First-principles data

formula  symmetry  case  functional  formation enthalpy [eV]
CaFeO3  Imma  neutral O vacancy, O-rich  r2SCAN  1.7